{"compound": "rubidium silver indium fluoride (RbAgInF₆)", "space_group": "C2, monoclinic", "method": "DFT (r2SCAN)", "average electron effective mass [m_e]": 27.00}
{"compound": "intermetallic ZrAg₉", "space_group": "C2/m, monoclinic", "method": "DFT (r2SCAN)", "remark": "metallic, and in good metals electrons carry most of the heat", "K/G": 3.26, "vl [km/s]": 3.91, "transverse elastic wave velocity vt [km/s]": 1.82, "average sound velocity [km/s]": 2.05, "ΘD [K]": 235, "κL,min [W/m·K]": 0.62}
{"compound": "Rh2MnGa", "space_group": "P4/mmm", "method": "DFT (r2SCAN)", "net spin moment [μB per atom]": 0.0}
{"compound": "Gd(NO₃)₃·6H₂O", "space_group": "P-1, triclinic", "method": "r2SCAN+rVV10", "effective mass of holes in a direction inclined at 3° to [1−10] [m_e]": 15}
{"compound": "intermetallic ZrIrCu₄", "space_group": "F-43m, cubic", "method": "DFT (r2SCAN)", "λ at the reflectance dip [nm]": 690, "reflectivity at the bottom of the spectral dip [%]": 46}
{"compound": "LuYSi₂O₇", "space_group": "C2, monoclinic", "method": "DFT (r2SCAN)", "Eg (r2SCAN, no SOC) [eV]": 5.38}
{"compound": "cerium neptunium sulfide (Ce₂Np₂S₇)", "space_group": "Imm2, orthorhombic", "method": "DFT (r2SCAN)", "ħω_p [eV]": 0.55, "square root of the mean-square Fermi velocity [×10⁵ m/s]": 0.54, "λ × ρ0 [×10⁻¹⁶ Ω m²]": 103, "minimum plasma frequency [eV]": 0.43, "max. plasma freq. [eV]": 0.69, "resistivity scaling figure of merit ρλ for the best axis [×10⁻¹⁶ Ω m²]": 68.4}
{"compound": "barium copper germanide (BaCuGe)", "space_group": "P-6m2, hexagonal", "method": "DFT (r2SCAN)", "real relative permittivity (n² − k²) at 633 nm": -7.2, "Im(ε) at 633 nm": 8.8}
{"compound": "C₁₀H₁₀O₆", "space_group": "P-1, triclinic", "method": "r2SCAN+rVV10", "effective mass of holes at 20° to the c-axis [m_e]": 6.0, "effective mass of holes in a direction inclined at 18° to [1−11] [m_e]": 17, "hole effective mass at 19° from the normal to the ac plane [m_e]": 42}
{"compound": "C₂₀H₁₅BrN₂OS", "space_group": "P-1, triclinic", "method": "r2SCAN+rVV10", "effective mass of holes in a direction inclined at 12° to [1−10] [m_e]": 20}
{"compound": "zirconium lead selenide (Zr₅Pb₃Se)", "space_group": "P6₃/mcm, hexagonal", "method": "DFT (r2SCAN)", "Zr 4d electron count per atom (filled states)": 3.1, "EF-referenced center of mass of the occupied Zr 4d partial DOS [eV]": -2.03, "Pb 6s electron count per atom (filled states)": 1.4, "EF-referenced center of mass of the occupied Pb 6s partial DOS [eV]": -9.45, "Pb 6p electron count per atom (filled states)": 3.0, "EF-referenced center of mass of the occupied Pb 6p partial DOS [eV]": -2.78}
{"compound": "K₂Tl₂Te₂S", "space_group": "C2/m, monoclinic", "method": "r2SCAN+rVV10", "imaginary part of the interband dielectric function at 0.5 eV": 13, "imaginary part of the interband dielectric function at 0.75 eV": 13, "imaginary part of the interband dielectric function at 1 eV": 18, "imaginary part of the interband dielectric function at 1.25 eV": 12, "imaginary part of the interband dielectric function at 1.5 eV": 7.0, "imaginary part of the interband dielectric function at 2 eV": 3.7}